| Crystal | Symmetry | Theory | Voigt–Reuss–Hill shear modulus [GPa] | Hill-averaged Young's modulus [GPa] | Poisson's ratio (Voigt–Reuss–Hill average) | Vickers hardness (empirical model) [GPa] | Polycrystalline longitudinal elastic wave velocity vl [km/s] | Transverse acoustic velocity vT in polycrystalline form [km/s] |
|---|---|---|---|---|---|---|---|---|
| monoclinic Ga3AlSbP3 | Pm, No. 6 | GFN1-xTB (tight binding) | 33.28 | 85.58 | 0.286 | 5.025 | 5.267 | 2.884 |